DFT results

Compound  Space group  Theory  Permittivity at 633 nm (ε1)  Permittivity at 633 nm (ε2)
C4Hf6P  Cmcm  r2SCAN meta-GGA  5.1  15